Computed values

* the reaction Ru(CH3C(CH)CHC(CH2)CH3)* → Ru* + CH3C(CH)CHC(CH2)CH3* on Ru(0001): RPBE//rev-vdW-DF2 reaction barrier measured from the adsorbed reactant 0.71 eV